Relaxed structures from a DFT study of atomic Cl adsorbed on Ni-terminated δ-Ni2Si(100) (axes b < a < c) precovered with 7.6 CH3 per nm²

They can include metastable forms and reference structures, such as a clean host or a free molecule. Learned potentials proposed many of the starting structures, and made any amorphous part.

A slab (C8ClH24Ni48Si24), relaxed in rev-vdW-DF2 with the first 32 atoms held:
105
Lattice="10.2355 0 0 -0.551 10.2207 0 0 0 22.5" pbc="T T F"
Ni 0.311 1.679 6
Ni 7.85 4.234 6
Ni 5.154 6.789 6
Ni 2.457 9.344 6
Ni 4.737 0.949 6.646
Ni 2.041 3.504 6.646
Ni 9.58 6.059 6.646
Ni 6.883 8.614 6.646
Si 9.008 0.055 6.872
Si 6.311 2.61 6.872
Si 3.615 5.165 6.872
Si 0.918 7.72 6.872
Si 2.542 1.332 7.232
Si -0.155 3.887 7.232
Si 7.384 6.443 7.232
Si 4.687 8.998 7.232
Ni 8.507 2.226 7.459
Ni 5.81 4.782 7.459
Ni 3.114 7.337 7.459
Ni 0.417 9.892 7.459
Ni 6.777 0.401 8.104
Ni 4.081 2.956 8.104
Ni 1.384 5.511 8.104
Ni 8.923 8.067 8.104
Ni 0.762 2.154 8.508
Ni 8.3 4.709 8.508
Ni 5.604 7.264 8.508
Ni 2.907 9.819 8.508
Ni 9.268 0.329 9.154
Ni 6.571 2.884 9.154
Ni 3.874 5.439 9.154
Ni 1.178 7.994 9.154
Si 5.003 1.202 9.347
Si 9.82 6.325 9.319
Si 2.289 3.765 9.37
Si 7.126 8.88 9.457
Si 0.623 10.165 9.739
Si 8.774 2.45 9.797
Si 6.052 5.033 9.766
Si 3.373 7.6 9.774
Ni 2.793 1.585 9.93
Ni 0.097 4.163 9.922
Ni 7.619 6.666 9.999
Ni 4.92 9.252 10.038
Ni 7.192 0.835 10.54
Ni 4.465 3.374 10.499
Ni 9.287 8.441 10.505
Ni 1.838 5.944 10.59
Ni 0.491 1.886 10.976
Ni 7.964 4.231 11.04
Ni 5.297 6.918 11.033
Ni 2.456 9.482 11.007
Ni 4.682 0.983 11.597
Ni 9.616 5.985 11.564
Ni 2.135 3.53 11.68
Si 0.943 7.805 11.748
Ni 7.025 8.648 11.763
Si 6.385 2.563 11.992
Ni 0.185 10.005 12.031
Ni 5.847 4.783 12.078
Si 3.629 5.172 12.07
Ni 8.609 2.016 12.223
Ni 3.122 7.361 12.165
Si -0.093 3.839 12.334
Si 2.525 1.322 12.393
Si 4.74 9.034 12.419
Si 7.392 6.457 12.459
Ni 6.699 0.472 12.939
Ni 9.219 7.952 12.919
Ni 4.373 3.106 12.982
Ni 1.431 5.495 13.098
Si 8.357 10.112 13.152
H 8.524 2.564 14.043
C 9.4 3.273 14.029
H 3.096 7.481 14.01
C 3.917 8.259 14.017
C 2.398 1.036 14.295
C 7.109 6.411 14.38
H 9.016 4.194 14.491
Cl 0.168 6.986 14.537
H 1.636 10.189 14.47
H 6.058 6.161 14.579
H 4.734 7.813 14.6
H 3.477 9.102 14.562
H 1.575 1.625 14.719
H -0.053 2.833 14.657
C 5.163 3.637 14.682
H 2.468 3.674 14.737
H 3.324 1.292 14.831
H 6.256 3.628 14.779
C 2.006 4.662 14.785
H 7.332 7.387 14.837
C 6.317 0.447 14.86
H 7.747 5.657 14.858
H 5.248 0.626 15.029
C 8.809 10.102 15.032
H 4.765 4.582 15.07
H 2.725 5.381 15.209
H -0.364 9.887 15.191
H 6.894 1.266 15.316
H 4.754 2.798 15.275
H 6.048 9.715 15.329
H 1.103 4.633 15.408
H 9.112 0.849 15.495
H 8.227 9.325 15.549

A slab (C8ClH24Ni48Si24), relaxed in rev-vdW-DF2 with the first 32 atoms held:
105
Lattice="10.2355 0 0 -0.551 10.2207 0 0 0 22.5" pbc="T T F"
Ni 0.311 1.679 6
Ni 7.85 4.234 6
Ni 5.154 6.789 6
Ni 2.457 9.344 6
Ni 4.737 0.949 6.646
Ni 2.041 3.504 6.646
Ni 9.58 6.059 6.646
Ni 6.883 8.614 6.646
Si 9.008 0.055 6.872
Si 6.311 2.61 6.872
Si 3.615 5.165 6.872
Si 0.918 7.72 6.872
Si 2.542 1.332 7.232
Si -0.155 3.887 7.232
Si 7.384 6.443 7.232
Si 4.687 8.998 7.232
Ni 8.507 2.226 7.459
Ni 5.81 4.782 7.459
Ni 3.114 7.337 7.459
Ni 0.417 9.892 7.459
Ni 6.777 0.401 8.104
Ni 4.081 2.956 8.104
Ni 1.384 5.511 8.104
Ni 8.923 8.067 8.104
Ni 0.762 2.154 8.508
Ni 8.3 4.709 8.508
Ni 5.604 7.264 8.508
Ni 2.907 9.819 8.508
Ni 9.268 0.329 9.154
Ni 6.571 2.884 9.154
Ni 3.874 5.439 9.154
Ni 1.178 7.994 9.154
Si 4.976 1.212 9.312
Si 2.287 3.749 9.309
Si 9.826 6.315 9.276
Si 7.133 8.876 9.294
Si 8.744 2.488 9.786
Si 6.062 5.058 9.767
Si 3.363 7.59 9.769
Si 0.661 10.147 9.784
Ni 7.636 6.706 9.944
Ni 4.937 9.262 9.921
Ni 2.775 1.567 9.989
Ni 0.089 4.14 9.953
Ni 4.505 3.417 10.506
Ni 1.806 5.95 10.515
Ni 9.339 8.514 10.546
Ni 7.204 0.854 10.553
Ni 0.334 1.755 11.035
Ni 2.552 9.361 11.02
Ni 7.877 4.292 11.066
Ni 5.174 6.866 11.055
Ni 9.596 6.048 11.51
Ni 6.87 8.605 11.529
Ni 4.746 0.94 11.556
Ni 2.059 3.489 11.561
Si 6.28 2.621 11.932
Si 3.586 5.135 11.94
Si 0.872 7.675 11.943
Si 8.423 10.212 12.004
Ni 0.408 9.862 12.191
Ni 8.491 2.202 12.343
Si -0.115 3.868 12.343
Ni 5.751 4.788 12.327
Si 7.411 6.422 12.299
Si 4.697 9.004 12.314
Si 2.601 1.373 12.39
Ni 3.074 7.318 12.358
Ni 6.813 0.441 12.978
Ni 4.176 2.932 12.969
Ni 1.485 5.586 12.958
Ni 8.933 8.139 13.022
C 1.931 0.495 13.984
H 0.594 9.917 13.998
C 0.292 4.057 14.246
C 8.003 6.386 14.188
C 5.128 9.171 14.237
C 5.271 5.017 14.262
H 8.013 5.291 14.286
H 3.003 7.679 14.279
H 5.299 6.106 14.392
C 2.295 6.82 14.39
H 2.797 0.013 14.452
Cl 7.833 1.958 14.535
H 9.024 6.704 14.484
H 5.479 8.175 14.541
H 1.533 1.277 14.645
H 0.633 3.059 14.551
H 1.107 4.748 14.598
H 5.906 9.877 14.642
H 4.31 4.673 14.664
C 4.218 2.259 14.811
H 9.632 4.326 14.818
H 6.079 4.522 14.816
C 8.885 9.101 14.77
H 4.212 9.426 14.787
H 8.965 10.191 14.8
H 4.245 1.176 14.941
H 7.28 6.808 14.894
H 1.402 7.255 14.866
H 2.795 6.122 15.077
H 5.143 2.68 15.226
H 7.927 8.813 15.226
H 3.338 2.666 15.337
H 9.711 8.657 15.353

A slab (C8ClH24Ni48Si24), relaxed in rev-vdW-DF2 with the first 32 atoms held:
105
Lattice="10.2355 0 0 -0.551 10.2207 0 0 0 22.5" pbc="T T F"
Ni 0.311 1.679 6
Ni 7.85 4.234 6
Ni 5.154 6.789 6
Ni 2.457 9.344 6
Ni 4.737 0.949 6.646
Ni 2.041 3.504 6.646
Ni 9.58 6.059 6.646
Ni 6.883 8.614 6.646
Si 9.008 0.055 6.872
Si 6.311 2.61 6.872
Si 3.615 5.165 6.872
Si 0.918 7.72 6.872
Si 2.542 1.332 7.232
Si -0.155 3.887 7.232
Si 7.384 6.443 7.232
Si 4.687 8.998 7.232
Ni 8.507 2.226 7.459
Ni 5.81 4.782 7.459
Ni 3.114 7.337 7.459
Ni 0.417 9.892 7.459
Ni 6.777 0.401 8.104
Ni 4.081 2.956 8.104
Ni 1.384 5.511 8.104
Ni 8.923 8.067 8.104
Ni 0.762 2.154 8.508
Ni 8.3 4.709 8.508
Ni 5.604 7.264 8.508
Ni 2.907 9.819 8.508
Ni 9.268 0.329 9.154
Ni 6.571 2.884 9.154
Ni 3.874 5.439 9.154
Ni 1.178 7.994 9.154
Si 2.284 3.766 9.344
Si 9.827 6.324 9.316
Si 7.125 8.884 9.34
Si 4.982 1.206 9.357
Si 8.758 2.489 9.776
Si 6.053 5.033 9.759
Si 3.366 7.591 9.777
Si 0.645 10.135 9.788
Ni 7.628 6.709 9.942
Ni 2.769 1.587 9.955
Ni 0.085 4.146 9.977
Ni 4.918 9.248 9.999
Ni 7.218 0.841 10.526
Ni 4.488 3.403 10.537
Ni 1.807 5.964 10.568
Ni 9.327 8.52 10.577
Ni 0.402 1.734 10.998
Ni 7.888 4.327 11.01
Ni 5.248 6.791 11.027
Ni 2.526 9.436 10.963
Ni 4.677 0.983 11.619
Ni 2.025 3.524 11.617
Ni 9.53 6.087 11.561
Ni 6.849 8.608 11.585
Si 6.278 2.591 11.923
Si 3.583 5.174 12
Si 0.856 7.679 12.006
Si 8.95 0.003 12.098
Ni 8.503 2.217 12.184
Ni 3.106 7.373 12.181
Ni 0.421 9.865 12.244
Si -0.134 3.94 12.34
Ni 5.775 4.739 12.335
Si 2.554 1.404 12.388
Si 7.35 6.459 12.354
Si 4.708 9.059 12.415
Ni 6.742 0.483 12.9
Ni 1.385 5.618 12.97
Ni 4.005 3.125 13.053
Ni 8.93 8.207 13.067
C 2.071 0.484 14.035
H 8.626 2.416 14.028
C 9.473 3.168 14.005
C 4.075 8.169 14.032
H 1.06 9.687 14.048
H 3.238 7.414 14.071
C 5.831 4.08 14.243
C 7.843 6.577 14.24
H 6.909 3.932 14.379
H 3.065 0.318 14.475
H 0.086 2.666 14.485
H 7.946 5.522 14.515
H 4.95 7.653 14.453
H 5.387 3.151 14.644
H 9.147 4.002 14.642
H 8.839 6.981 14.553
H 9.659 0.161 14.72
H 1.479 1.119 14.702
H 3.741 8.961 14.716
C 8.984 9.294 14.748
C 6.405 0.536 14.819
H 1.961 3.21 14.759
C 3.051 3.251 14.773
H 5.469 4.918 14.856
H 7.064 7.043 14.859
H 5.378 0.849 15.059
Cl 1.09 6.014 15.07
H 7.112 1.266 15.249
H 3.351 4.223 15.184
H 8.023 9.062 15.222
H -0.423 8.843 15.319
H 6.039 9.768 15.263
H 3.455 2.428 15.385

A slab (C8ClH24Ni48Si24), relaxed in rev-vdW-DF2 with the first 32 atoms held:
105
Lattice="10.2355 0 0 -0.551 10.2207 0 0 0 22.5" pbc="T T F"
Ni 0.311 1.679 6
Ni 7.85 4.234 6
Ni 5.154 6.789 6
Ni 2.457 9.344 6
Ni 4.737 0.949 6.646
Ni 2.041 3.504 6.646
Ni 9.58 6.059 6.646
Ni 6.883 8.614 6.646
Si 9.008 0.055 6.872
Si 6.311 2.61 6.872
Si 3.615 5.165 6.872
Si 0.918 7.72 6.872
Si 2.542 1.332 7.232
Si -0.155 3.887 7.232
Si 7.384 6.443 7.232
Si 4.687 8.998 7.232
Ni 8.507 2.226 7.459
Ni 5.81 4.782 7.459
Ni 3.114 7.337 7.459
Ni 0.417 9.892 7.459
Ni 6.777 0.401 8.104
Ni 4.081 2.956 8.104
Ni 1.384 5.511 8.104
Ni 8.923 8.067 8.104
Ni 0.762 2.154 8.508
Ni 8.3 4.709 8.508
Ni 5.604 7.264 8.508
Ni 2.907 9.819 8.508
Ni 9.268 0.329 9.154
Ni 6.571 2.884 9.154
Ni 3.874 5.439 9.154
Ni 1.178 7.994 9.154
Si 2.289 3.774 9.334
Si 9.825 6.311 9.338
Si 7.12 8.88 9.305
Si 4.99 1.219 9.352
Si 0.667 10.15 9.747
Si 8.748 2.484 9.783
Si 6.042 5.008 9.796
Si 3.365 7.604 9.777
Ni 2.793 1.603 9.944
Ni 7.608 6.701 9.926
Ni 0.079 4.139 9.987
Ni 4.926 9.256 9.973
Ni 1.816 5.965 10.525
Ni 9.346 8.496 10.527
Ni 7.164 0.887 10.585
Ni 4.508 3.383 10.595
Ni 0.419 1.698 11.015
Ni 7.933 4.339 10.975
Ni 5.244 6.808 11.017
Ni 2.486 9.448 11.013
Ni 4.7 0.968 11.62
Ni 2.01 3.52 11.574
Ni 9.526 6.113 11.606
Ni 6.855 8.644 11.557
Si 9.02 0.095 11.817
Si 3.583 5.139 12.035
Si 0.881 7.713 11.951
Ni 8.498 2.263 12.189
Si 6.236 2.479 12.225
Ni 3.099 7.335 12.187
Ni 5.838 4.693 12.279
Si 7.381 6.479 12.314
Si 4.678 9.048 12.325
Ni 0.389 9.87 12.348
Si 2.507 1.376 12.352
Si -0.135 3.963 12.393
Ni 1.349 5.602 12.902
Ni 8.865 8.269 12.983
Ni 6.862 0.413 13.105
Ni 4.03 3.157 13.093
H 8.757 2.221 14.032
C 9.488 3.078 14.019
H 3.252 7.493 14.021
C 4.051 8.3 14.005
H 6.399 4.771 14.127
C 6.942 5.747 14.054
C 2.901 1.488 14.263
C 0.239 9.195 14.273
H 0.164 2.66 14.468
H 7.919 5.553 14.523
H 4.919 7.87 14.52
H 1.308 9.036 14.475
Cl 7.347 9.011 14.533
H 3.059 0.443 14.552
H 3.833 1.995 14.612
H 3.635 9.119 14.607
H 9.053 3.839 14.68
H 4.179 5.373 14.687
H 6.388 6.479 14.651
H -0.244 8.286 14.696
C 6.478 1.404 14.799
H 2.065 1.908 14.84
H 6.216 2.469 14.811
C 4.058 4.285 14.75
C 0.927 5.706 14.802
H -0.148 10.057 14.835
H -0.109 6.01 15.01
H 5.652 0.827 15.242
H 3.08 4.072 15.202
H 1.61 6.456 15.235
H 1.112 4.73 15.276
H 7.39 1.257 15.393
H 4.859 3.881 15.39

A slab (C8ClH24Ni48Si24), relaxed in rev-vdW-DF2 with the first 32 atoms held:
105
Lattice="10.2355 0 0 -0.551 10.2207 0 0 0 22.5" pbc="T T F"
Ni 0.311 1.679 6
Ni 7.85 4.234 6
Ni 5.154 6.789 6
Ni 2.457 9.344 6
Ni 4.737 0.949 6.646
Ni 2.041 3.504 6.646
Ni 9.58 6.059 6.646
Ni 6.883 8.614 6.646
Si 9.008 0.055 6.872
Si 6.311 2.61 6.872
Si 3.615 5.165 6.872
Si 0.918 7.72 6.872
Si 2.542 1.332 7.232
Si -0.155 3.887 7.232
Si 7.384 6.443 7.232
Si 4.687 8.998 7.232
Ni 8.507 2.226 7.459
Ni 5.81 4.782 7.459
Ni 3.114 7.337 7.459
Ni 0.417 9.892 7.459
Ni 6.777 0.401 8.104
Ni 4.081 2.956 8.104
Ni 1.384 5.511 8.104
Ni 8.923 8.067 8.104
Ni 0.762 2.154 8.508
Ni 8.3 4.709 8.508
Ni 5.604 7.264 8.508
Ni 2.907 9.819 8.508
Ni 9.268 0.329 9.154
Ni 6.571 2.884 9.154
Ni 3.874 5.439 9.154
Ni 1.178 7.994 9.154
Si 4.982 1.217 9.33
Si 7.131 8.874 9.333
Si 2.284 3.765 9.365
Si 9.819 6.326 9.358
Si 8.742 2.466 9.788
Si 6.064 5.045 9.768
Si 3.349 7.588 9.777
Si 0.665 10.156 9.774
Ni 4.928 9.263 9.938
Ni 2.778 1.59 9.982
Ni 0.073 4.146 9.957
Ni 7.621 6.696 10.007
Ni 4.528 3.395 10.522
Ni 9.338 8.532 10.538
Ni 7.193 0.84 10.578
Ni 1.788 5.954 10.576
Ni 0.397 1.778 10.967
Ni 7.935 4.27 10.999
Ni 5.198 6.871 11.001
Ni 2.529 9.389 11.011
Ni 4.704 0.948 11.574
Ni 1.98 3.548 11.638
Ni 9.538 6.074 11.636
Ni 6.819 8.638 11.582
Si 3.596 5.139 11.898
Si 0.864 7.736 11.943
Si 6.267 2.56 12.051
Si 8.372 10.206 12.073
Ni 8.521 2.181 12.244
Ni 5.805 4.762 12.183
Ni 0.382 9.921 12.194
Ni 3.083 7.335 12.26
Si 4.649 9.037 12.346
Si 2.552 1.38 12.406
Si -0.153 3.968 12.38
Si 7.377 6.497 12.395
Ni 4.044 3.015 12.891
Ni 8.908 8.158 12.954
Ni 6.761 0.567 13.078
Ni 1.235 5.737 13.146
C 1.924 0.495 14.032
H 9.129 2.037 14.029
C 9.601 3.052 14.028
H 5.882 4.876 14.011
C 6.68 5.683 14.019
H 0.548 9.946 14.055
C 5.084 9.111 14.247
Cl 3.081 6.53 14.373
H 0.352 2.873 14.479
H 5.168 8.047 14.498
H 2.248 10.202 14.454
H 7.527 5.237 14.558
H 6.228 6.481 14.623
H 6.056 9.541 14.583
H 1.58 1.284 14.713
H 6.923 2.727 14.721
H 9.002 3.686 14.689
C 6.81 1.638 14.762
C 3.666 3.079 14.799
H 9.439 5.739 14.838
C 8.615 8.571 14.842
H 4.282 9.563 14.846
C 0.294 5.791 14.866
H 2.646 3.428 15.012
H 8.357 9.621 15.036
H 5.844 1.405 15.229
H 4.379 3.807 15.217
H 3.824 2.093 15.26
H 0.609 6.731 15.331
H 7.844 7.927 15.289
H 9.586 8.355 15.317
H 7.631 1.217 15.364
H 0.717 4.944 15.428

A slab (C8H24Ni48Si24), relaxed in rev-vdW-DF2 with the first 32 atoms held:
104
Lattice="10.2355 0 0 -0.551 10.2207 0 0 0 22.5" pbc="T T F"
Ni 0.311 1.679 6
Ni 7.85 4.234 6
Ni 5.154 6.789 6
Ni 2.457 9.344 6
Ni 4.737 0.949 6.646
Ni 2.041 3.504 6.646
Ni 9.58 6.059 6.646
Ni 6.883 8.614 6.646
Si 9.008 0.055 6.872
Si 6.311 2.61 6.872
Si 3.615 5.165 6.872
Si 0.918 7.72 6.872
Si 2.542 1.332 7.232
Si -0.155 3.887 7.232
Si 7.384 6.443 7.232
Si 4.687 8.998 7.232
Ni 8.507 2.226 7.459
Ni 5.81 4.782 7.459
Ni 3.114 7.337 7.459
Ni 0.417 9.892 7.459
Ni 6.777 0.401 8.104
Ni 4.081 2.956 8.104
Ni 1.384 5.511 8.104
Ni 8.923 8.067 8.104
Ni 0.762 2.154 8.508
Ni 8.3 4.709 8.508
Ni 5.604 7.264 8.508
Ni 2.907 9.819 8.508
Ni 9.268 0.329 9.154
Ni 6.571 2.884 9.154
Ni 3.874 5.439 9.154
Ni 1.178 7.994 9.154
Si 4.991 1.2 9.313
Si 2.275 3.761 9.334
Si 9.826 6.321 9.312
Si 7.123 8.876 9.32
Si 6.055 5.037 9.722
Si 8.756 2.501 9.784
Si 3.365 7.615 9.774
Si 0.649 10.154 9.77
Ni 2.803 1.61 9.937
Ni 7.636 6.696 9.949
Ni 0.068 4.142 9.979
Ni 4.921 9.238 10.004
Ni 7.22 0.847 10.511
Ni 1.784 5.983 10.533
Ni 9.335 8.503 10.527
Ni 4.548 3.382 10.602
Ni 0.444 1.737 11.033
Ni 5.289 6.797 11.022
Ni 2.453 9.474 11.019
Ni 7.783 4.36 11.071
Ni 4.728 0.961 11.549
Ni 2.111 3.517 11.605
Ni 9.57 6.045 11.577
Ni 6.887 8.593 11.568
Si 3.665 5.235 11.715
Si 8.953 0.034 11.987
Si 6.3 2.57 11.963
Si 0.876 7.685 11.991
Ni 8.534 2.246 12.163
Ni 3.126 7.403 12.154
Si 2.535 1.308 12.305
Si -0.081 3.917 12.345
Ni 0.358 9.861 12.345
Si 7.373 6.436 12.363
Si 4.761 9.078 12.422
Ni 5.715 4.689 12.548
Ni 6.814 0.477 12.9
Ni 1.459 5.549 12.911
Ni 8.991 8.168 12.982
Ni 3.572 4.718 13.811
H 8.68 2.417 14.028
C 9.475 3.221 14.028
H 3.243 7.485 14.031
C 4.032 8.288 14.042
C 2.89 1.561 14.174
H 3.729 2.261 14.291
H 6.412 4.332 14.3
C 7.681 6.77 14.264
H 0.525 10.083 14.282
C -0.222 9.261 14.399
H 3.159 0.605 14.648
H 0.084 2.781 14.576
H 9.037 4.051 14.602
C 5.347 4.455 14.643
H 0.935 5.628 14.642
H 8.391 7.58 14.602
H 4.878 7.845 14.587
H 3.599 9.111 14.627
H 2.01 1.972 14.69
H 8.064 5.857 14.739
H 6.724 7.057 14.721
C 6.64 0.46 14.842
C 1.967 5.19 14.874
H 0.293 8.483 14.985
H 9.188 9.705 14.976
H 5.617 0.688 15.177
H 7.322 1.226 15.249
H 5.152 3.519 15.194
H 6.384 9.695 15.239
H 5.372 5.309 15.343
H 1.748 4.266 15.432
H 2.418 5.94 15.548
